Computed values

RPBE predicts that niobium replacing tungsten in Mo3WN4 [P-3m1, No. 164] (sublattice concentration 1/4) (remark: doubtful: it includes the strain energy of another functional's geometry) has an energy of substitution of -1.95 eV.
PET-OMat-S+D3(BJ) (machine-learned potential) predicts that silver replacing hafnium in HfTiO4 [F-43m, No. 216] (sublattice concentration 1/4) has an energy of substitution of 13.85 eV.